First-principles data

N12-SX run on triclinic C6H8B2O4 (P-1, triclinic), +1.2% biaxial strain in the (010) plane (remark: doubtful) finished: hole mass (harmonic mean over directions) = 1.633 m_e
PBEsol+DMFT run on tetragonal Nb4O5 (I4/m, tetragonal) finished: largest lasting moment of a d shell in the paramagnet = 0.079 μB, largest instantaneous moment of a d shell = 1.546 μB, mass enhancement of the quasiparticles = 1.137